{"compound": "Cu2ZnSnSe3Te", "space_group": "Cm", "method": "r2SCAN", "shortest distance from Zn to its first shell of neighbours [Å]": 2.477, "longest distance from Zn to its first shell of neighbours [Å]": 2.636}
{"compound": "PdAuZn", "space_group": "Cm", "method": "r2SCAN", "shortest distance from Zn to its first shell of neighbours [Å]": 2.625, "longest distance from Zn to its first shell of neighbours [Å]": 2.959}
{"compound": "ordered Zn₀.₅Cd₀.₅P₂", "space_group": "Pc", "method": "r2SCAN", "shortest distance from Zn to its first shell of neighbours [Å]": 2.381, "longest distance from Zn to its first shell of neighbours [Å]": 2.443}